[r²SCAN] chalcopyrite CdGeAs2 (I-42d), (110) surface, 12.6 Å film: surface energy σ = 0.58 J/m²
[PET-OMAD-S (machine-learned potential)] Hg₄MgTe₅ (#119), (100)-oriented surface, 6.9 Å thick layer: surface energy σ = 0.21 J/m²
[LDA] As₂NbTa (#44), (010)-oriented surface, 5.2 Å thick layer (remark: doubtful: it includes the strain energy of another functional's geometry): surface energy σ = 2.72 J/m²
[GGA-PBE] NiSnAs2 (R3m), (11-20) surface, 8.0 Å film: surface energy σ = 0.27 J/m²
[PET-OMAD-S (machine-learned potential)] YSc2InN4 (I-4m2), (100) surface, 4.6 Å film: surface energy σ = 0.98 J/m²
[SCAN] zinc-blende cadmium sulfide (#216), (110)-oriented surface, 10.5 Å thick layer (remark: doubtful: it includes the strain energy of another functional's geometry): surface energy σ = 0.47 J/m²
[r²SCAN] CoPtSi₂ (#26), (010)-oriented surface, 17.7 Å thick layer: surface energy σ = 2.22 J/m²
[PET-MAD-S 1.6 (machine-learned potential)] GaInS₃ (#155), (101̄0)-oriented surface, 3.7 Å thick layer: surface energy σ = 0.07 J/m²
[GGA-PBE] Ni3In2Bi2 (C2/m), (110) surface, 8.0 Å film: surface energy σ = 0.76 J/m²
[vdW-DF-cx] Li₄N₂Sr (#141), (110)-oriented surface, 6.7 Å thick layer (remark: doubtful: it includes the strain energy of another functional's geometry): surface energy σ = 1.54 J/m²
[PET-MAD-S 1.6 (machine-learned potential)] C₂Si (#156), (112̄0)-oriented surface, 5.9 Å thick layer: surface energy σ = 1.55 J/m²
[GGA-PBE] GeO₄Sn (#13), (001)-oriented surface, 5.1 Å thick layer: surface energy σ = 0.87 J/m²
[PBE+D3(BJ)] trigonal Te (P3121), (0001) surface, 8.0 Å film: surface energy σ = 0.86 J/m²
[GGA-PBEsol] β1-trinickel silicide, (111)-oriented surface, 6.1 Å thick layer (remark: doubtful: it includes the strain energy of another functional's geometry): surface energy σ = 2.23 J/m²
[GGA-PBE] C₃Hf₂Ti (#65), (010)-oriented surface, 13.5 Å thick layer (remark: doubtful: it includes the strain energy of another functional's geometry): surface energy σ = 1.78 J/m²
[PET-OMat-S (machine-learned potential)] HZO (HfZrO₄) (#113), (001)-oriented surface, 12.9 Å thick layer: surface energy σ = 1.60 J/m²
[MACE-MPA-0 (machine-learned potential)] B31 nickel monosilicide, (001)-oriented surface, 11.2 Å thick layer: surface energy σ = 1.89 J/m²
[SCAN] vacancy-ordered double perovskite cesium zirconium iodide, (111)-oriented surface, 13.3 Å thick layer (remark: doubtful: it includes the strain energy of another functional's geometry): surface energy σ = 0.07 J/m²
[SevenNet-0 (machine-learned potential)] As₂GaIn₂P (#156), (112̄0)-oriented surface, 6.3 Å thick layer: surface energy σ = 0.47 J/m²
[LDA] AlAsGaN (#156), (112̄0)-oriented surface, 5.3 Å thick layer (remark: doubtful: it includes the strain energy of another functional's geometry): surface energy σ = 0.63 J/m²
[PBEsol+D3(BJ)] β-silicon nitride, (0001)-oriented surface, 5.8 Å thick layer (remark: doubtful: it includes the strain energy of another functional's geometry): surface energy σ = 3.12 J/m² [experiment: Si3N4 (phase not stated): mean surface energy = 1.8 J/m² (clean powder surface)]
[GGA-PBEsol] orthorhombic PtSi (Pnma), (100) surface, 11.2 Å film: surface energy σ = 1.75 J/m²
[optB88-vdW] GeSiW (#107), (100)-oriented surface, 8.1 Å thick layer (remark: doubtful: it includes the strain energy of another functional's geometry): surface energy σ = 2.22 J/m²
[GGA-PBE] WMoSi4 (C2/m), (100) surface, 15.8 Å film: surface energy σ = 2.40 J/m²
[MEAM (force field)] CSi₃ (#160), (112̄0)-oriented surface, 6.8 Å thick layer: surface energy σ = 1.98 J/m²
[LDA] rhombohedral bismuth (#166), (112̄0)-oriented surface, 9.1 Å thick layer: surface energy σ = 0.53 J/m² [experiment: Bi (phase not stated): mean surface energy = 0.501 J/m² (509 to 518 K)]
[r²SCAN] HfS₄Sn (#74), (110)-oriented surface, 7.7 Å thick layer: surface energy σ = 0.46 J/m²
[SevenNet-l3i5 (machine-learned potential)] Co (Fm-3m), (001) surface, 12.1 Å film: surface energy σ = 2.12 J/m² [experiment: Co (Fm-3m): mean surface energy = 1.95 J/m² (solid at melting point)]
[MACE-MPA-0 (machine-learned potential)] Ga₄InP₅ (#160), (112̄0)-oriented surface, 3.9 Å thick layer: surface energy σ = 0.59 J/m²
[r²SCAN] Ag₃Pd (#187), (112̄0)-oriented surface, 4.2 Å thick layer: surface energy σ = 1.23 J/m²
[PET-MAD-S 1.6 (machine-learned potential)] N₃Nb₂RuW (#44), (100)-oriented surface, 4.2 Å thick layer: surface energy σ = 1.57 J/m²
[GGA-PBEsol] AlN₂Sc (#123), (110)-oriented surface, 4.3 Å thick layer: surface energy σ = 1.22 J/m²